Computed values

a-InGaZnO (In:Ga:Zn = 4:2:3), In atom (bonded to 6 O; 3.71 Å from the defect) at an O vacancy holding two H (charge +2; as one H on metal and a hydroxyl; the missing O was bonded to 4 In; nearest metals In at 2.1 Å, In at 2.3 Å, In at 2.6 Å, In at 2.6 Å and In at 3.3 Å)
functional: r²SCAN
remark: such values missed their lab check, which had only other elements; a learned potential made the glass
C_Q (e²qQ/h) of ¹¹⁵In: -260 MHz
η (EFG): 0.81

In-Ga-O in the amorphous phase (In:Ga at. ratio 3:1), In atom (bonded to 6 O; 3.21 Å from the defect) at interstitial H (charge +1; as a hydroxyl; nearest metals In at 2.7 Å, In at 2.8 Å, In at 2.8 Å, In at 3.0 Å and In at 3.0 Å)
functional: r²SCAN
remark: such values missed their lab check, which had only other elements; a learned potential made the glass; includes a lasting rearrangement of the glass
C_Q (e²qQ/h) of ¹¹⁵In: 234 MHz
η (EFG): 0.86

amorphous InGaZnO4 of low density (4.75 g/cm³), In atom (neighbours O at 2.03, 2.08, 2.10, 2.27 and 2.34 Å; nearest metal Zn at 2.93 Å; 2.61 Å from the defect) at interstitial H (charge +1; as a hydroxyl; nearest metals In at 2.6 Å, In at 2.6 Å, In at 3.0 Å, Ga at 3.0 Å and Zn at 3.3 Å)
functional: LAK on r2SCAN geometries
remark: such values missed their lab check, which had only other elements; a learned potential made the glass
C_Q (e²qQ/h) of ¹¹⁵In: -360 MHz
η (EFG): 0.80

amorphous In-Ga-Zn oxide (In:Ga:Zn = 10:1:1), In atom (bonded to 5 O at 2.07 to 2.20 Å), defect-free, quenched sample 2
functional: HSE06 on r2SCAN geometries
remark: such values missed their lab check, which had only other elements; a learned potential made the glass
C_Q (e²qQ/h) of ¹¹⁵In: -168 MHz

In-Zn-O in the amorphous phase (In:Zn at. ratio 1:1), In atom (neighbours O at 2.11, 2.15, 2.25 and 2.31 Å; H at 1.80 Å; nearest metal Zn at 3.06 Å; 1.8 Å from the defect) at an O vacancy holding one H (charge -1; as H on metal; the missing O was bonded to 2 In and 1 Zn; nearest metals In at 1.9 Å, Zn at 2.1 Å, In at 2.2 Å, In at 3.2 Å and Zn at 3.6 Å)
functional: HSE06 on r2SCAN geometries
remark: such values missed their lab check, which had only other elements; a learned potential made the glass; the structure isn't a minimum in HSE06; it may ionize in a larger cell; metals trap two of the electrons, and in HSE06 such forms are almost never as stable as charge +1
C_Q (e²qQ/h) of ¹¹⁵In: 258 MHz
η (EFG): 0.81

a-InGaZnO (In:Ga:Zn = 1:4:1), In atom (bonded to 6 O; 3.97 Å from the defect) at an O vacancy holding two H (charge +2; as one H on metal and a hydroxyl; the missing O was bonded to 3 Ga; nearest metals Ga at 1.8 Å, Ga at 2.4 Å, Ga at 2.8 Å, Ga at 2.9 Å and Ga at 3.1 Å)
functional: HSE06 on r2SCAN geometries
remark: such values missed their lab check, which had only other elements; a learned potential made the glass
C_Q (e²qQ/h) of ¹¹⁵In: 190 MHz

In-Ga-O in the amorphous phase (In:Ga at. ratio 2:1), In atom (neighbours O at 2.12, 2.16, 2.16, 2.19, 2.29 and 2.39 Å; nearest metal Ga at 3.13 Å; 2.61 Å from the defect) at interstitial H (charge +1; as a hydroxyl; nearest metals In at 2.4 Å, In at 2.6 Å, In at 2.7 Å, In at 2.7 Å and Ga at 2.9 Å)
functional: r²SCAN
remark: such values missed their lab check, which had only other elements; a learned potential made the glass
C_Q (e²qQ/h) of ¹¹⁵In: 233 MHz
η (EFG): 0.51

a-InGaZnO (In:Ga:Zn = 2:1:1), In atom (bonded to 5 O; 3.75 Å from the defect) at an O vacancy (charge 0; the missing O was bonded to 1 Ga and 2 Zn; nearest metals Ga at 1.6 Å, Zn at 1.6 Å, Zn at 2.8 Å, Zn at 3.0 Å and Zn at 3.3 Å)
functional: LAK on r2SCAN geometries
remark: such values missed their lab check, which had only other elements; a learned potential made the glass
C_Q (e²qQ/h) of ¹¹⁵In: 284 MHz

In-Ga-O in the amorphous phase (In:Ga at. ratio 1:1), In atom (bonded to 6 O; 2.57 Å from the defect) at interstitial H (charge -1; as a hydroxyl; nearest metals Ga at 2.5 Å, In at 2.6 Å, In at 2.8 Å, In at 2.9 Å and In at 3.0 Å)
functional: r²SCAN
remark: such values missed their lab check, which had only other elements; a learned potential made the glass; metals trap two of the electrons, and in HSE06 such forms are almost never as stable as charge +1; includes a lasting rearrangement of the glass
C_Q (e²qQ/h) of ¹¹⁵In: -255 MHz
η (EFG): 0.27

a-InGaZnO (In:Ga:Zn = 2:3:1), In atom (bonded to 5 O and 1 H; to 5 O without the defect; 1.99 Å from the defect) at interstitial H (charge -1; as H on metal; nearest metals Ga at 1.8 Å, In at 2.0 Å, Ga at 2.8 Å, Ga at 3.0 Å and Ga at 3.2 Å)
functional: LAK on r2SCAN geometries
remark: such values missed their lab check, which had only other elements; a learned potential made the glass; usually not the lowest form at this charge
C_Q (e²qQ/h) of ¹¹⁵In: 236 MHz

a-In2O3, In atom (bonded to 6 O; 2.57 Å from the defect) at interstitial H (charge +1; as a hydroxyl; nearest metals In at 2.5 Å, In at 2.6 Å, In at 2.9 Å, In at 3.1 Å and In at 3.3 Å)
functional: HSE06 on r2SCAN geometries
remark: such values missed their lab check, which had only other elements; a learned potential made the glass; the structure isn't a minimum in HSE06
C_Q (e²qQ/h) of ¹¹⁵In: -220 MHz

a-InGaZnO (In:Ga:Zn = 3:2:1), In atom (bonded to 5 O; 3.15 Å from the defect) at interstitial H (charge -1; as H on metal; nearest metals Zn at 1.8 Å, In at 1.9 Å, Ga at 2.9 Å, Zn at 3.1 Å and In at 3.1 Å)
functional: LAK on r2SCAN geometries
remark: such values missed their lab check, which had only other elements; a learned potential made the glass; usually not the lowest form at this charge
C_Q (e²qQ/h) of ¹¹⁵In: 204 MHz

amorphous In-Zn oxide (In:Zn = 1:2), In atom (bonded to 6 O at 2.12 to 2.23 Å), defect-free, quenched sample 2
functional: HSE06 on r2SCAN geometries
remark: such values missed their lab check, which had only other elements; a learned potential made the glass; the sign means little, as η is near 1
C_Q (e²qQ/h) of ¹¹⁵In: 128 MHz

a-InGaZnO (In:Ga:Zn = 3:1:1), In atom (bonded to 5 O; to 6 O without the defect; 2.69 Å from the defect) at an O vacancy (charge 0; the missing O was bonded to 2 In and 1 Zn; nearest metals In at 2.0 Å, Zn at 2.1 Å, In at 2.6 Å, In at 2.7 Å and Ga at 3.4 Å)
functional: r²SCAN
remark: such values missed their lab check, which had only other elements; a learned potential made the glass; it may ionize in a larger cell
C_Q (e²qQ/h) of ¹¹⁵In: 163 MHz
η (EFG): 0.84

amorphous In-Ga-Zn oxide (In:Ga:Zn = 1:3:2), In atom (bonded to 5 O at 2.08 to 2.30 Å), defect-free, quenched sample 7
functional: r²SCAN
remark: such values missed their lab check, which had only other elements; a learned potential made the glass
C_Q (e²qQ/h) of ¹¹⁵In: 172 MHz
η (EFG): 0.72

a-InGaZnO (In:Ga:Zn = 5:1:6), In atom (bonded to 5 O and 1 H; to 6 O without the defect; 1.89 Å from the defect) at an O vacancy holding two H (charge +2; as one H on metal and a hydroxyl; the missing O was bonded to 1 In and 3 Zn; nearest metals Zn at 1.8 Å, In at 2.0 Å, Zn at 2.4 Å, Zn at 2.4 Å and In at 3.6 Å)
functional: r²SCAN
remark: such values missed their lab check, which had only other elements; a learned potential made the glass; includes a lasting rearrangement of the glass
C_Q (e²qQ/h) of ¹¹⁵In: 102 MHz
η (EFG): 0.47

a-InGaZnO (In:Ga:Zn = 3:1:2), In atom (bonded to 6 O; to 5 O without the defect; 3.86 Å from the defect) at interstitial H (charge +1; as a hydroxyl; nearest metals Zn at 2.3 Å, Zn at 2.3 Å, Zn at 2.5 Å, In at 2.6 Å and In at 2.7 Å)
functional: HSE06 on r2SCAN geometries
remark: such values missed their lab check, which had only other elements; a learned potential made the glass; the sign means little, as η is near 1
C_Q (e²qQ/h) of ¹¹⁵In: 131 MHz

amorphous In-Ga-Zn oxide (In:Ga:Zn = 5:1:3), In atom (bonded to 6 O at 2.09 to 2.35 Å), defect-free, quenched sample 4
functional: HSE06 on r2SCAN geometries
remark: such values missed their lab check, which had only other elements; a learned potential made the glass
C_Q (e²qQ/h) of ¹¹⁵In: -132 MHz

In-Zn-O in the amorphous phase (In:Zn at. ratio 1:3), In atom (bonded to 4 O; to 6 O without the defect; 2.65 Å from the defect) at an O vacancy (charge +2; the missing O was bonded to 2 In and 2 Zn; nearest metals In at 2.1 Å, Zn at 2.6 Å, Zn at 2.6 Å, In at 2.7 Å and Zn at 3.2 Å)
functional: LAK on r2SCAN geometries
remark: such values missed their lab check, which had only other elements; a learned potential made the glass; includes a lasting rearrangement of the glass
C_Q (e²qQ/h) of ¹¹⁵In: 132 MHz

a-InGaZnO (In:Ga:Zn = 2:1:2), In atom (bonded to 5 O at 2.04 to 2.37 Å), non-defective cell, melt-quench realization 4
functional: HSE06 on r2SCAN geometries
remark: such values missed their lab check, which had only other elements; a learned potential made the glass
C_Q (e²qQ/h) of ¹¹⁵In: -134 MHz